Calculated properties

With PBEsol, we obtain for Fe2CoNi [P2/m] a lattice constant a of 4.304 Å, a lattice constant b of 2.463 Å, a lattice constant c of 4.318 Å, a density of 8.845 g/cm³, a mean distance to the nearest neighbour of 2.463 Å and a β of the conventional cell of 109.9 °.
With PBEsol, we obtain for Ba2CaWS6 [I4/m] a lattice constant a of 6.877 Å, a lattice constant c of 10.24 Å, a density of 4.737 g/cm³, a mean distance to the nearest neighbour of 2.553 Å, a shortest distance from S to its first shell of neighbours of 2.357 Å and a longest distance from S to its first shell of neighbours of 2.402 Å.
Experiment gives HfO2 (cubic, Fm-3m) at ambient pressure a density of 10.43 g/cm³. Experiment gives HfO2 (fluorite, Fm-3m) at ambient pressure a = 5.12 Å. Calculations on cubic hafnium oxide (at p = 9 GPa) with r2SCAN yield a lattice constant a of 4.983 Å, a density of 11.30 g/cm³, a mean distance to the nearest neighbour of 2.158 Å, a shortest distance from O to its first shell of neighbours of 2.158 Å, a longest distance from O to its first shell of neighbours of 2.158 Å and a change in volume of -2.989 %.
Calculations on CoNiSi2 [Pmm2] with PBE yield a lattice constant a of 2.907 Å, a lattice constant b of 3.320 Å, a lattice constant c of 4.747 Å, a density of 6.299 g/cm³ and a mean distance to the nearest neighbour of 2.356 Å.
Calculations on Fe2Ga [Cmmm] with PBEsol yield a lattice constant a of 4.042 Å, a lattice constant b of 7.009 Å, a density of 8.490 g/cm³, a mean distance to the nearest neighbour of 2.389 Å and a longest distance from Ga to its first shell of neighbours of 2.651 Å.
With PBE+U, we obtain for NaCu2NiF7 [C2/c] a lattice constant a of 12.17 Å, a lattice constant b of 7.395 Å, a lattice constant c of 7.105 Å and a β of the conventional cell of 121.8 °.
Calculations on Ba2OTe [P3m1] (at p = 1.5 GPa) with PBE yield a lattice constant a of 4.570 Å, a lattice constant c of 8.417 Å, a density of 4.562 g/cm³, a mean distance to the nearest neighbour of 2.763 Å, a shortest distance from Te to its first shell of neighbours of 3.218 Å and a longest distance from Te to its first shell of neighbours of 3.281 Å.
With PBE, we obtain for W2CoPtP2 [Pmn21] ((001) plane strained biaxially by -0.5%) a lattice constant a of 3.943 Å, a lattice constant b of 5.793 Å, a lattice constant c of 7.070 Å, a density of 14.06 g/cm³, a mean distance to the nearest neighbour of 2.255 Å and a shortest distance from Co to its first shell of neighbours of 2.168 Å.